Within RPBE ΔSCF on r2SCAN+rVV10 geometries, a Si atom (in C3H7Cl2Si; bonded to C and 2 Cl, and to Ru of the surface) of reacted Si(nPr)Cl3 (split into C3H7Cl2Si (on Ru) and Cl (on Ru)) on bare Ru(0001) (coverage 0.99 per nm²) (remark: not checked against measurements; other products may be lower) is found to have a core-level Si 2p3/2 binding-energy shift (relative to Si bonded to C and 3 Cl in gaseous Si(nPr)Cl3, after adding the adsorbate-free surface's work function) of -3.05 eV.